Simulation summary

With optB88-vdW//rev-vdW-DF2, we obtain for Ta(CH3)3Cl2(ads) → Ta(CH3)2Cl2(ads) + CH3(ads) on the Al-terminated (110) surface of Al3Ta at a C2H5 precoverage of 5.0 nm⁻² (1.4 nm² cell) (remark: the same calculation in rev-vdW-DF2 missed its lab check on clean surfaces' barriers; the barrier may be too high, as the path starts above the reactants' lowest state; a lower path may have been missed; DFT didn't follow the whole path) a barrier height from the adsorbed reactant to the transition state of 1.53 eV and a transition-state energy referenced to the vapor-phase reactant of 0.92 eV.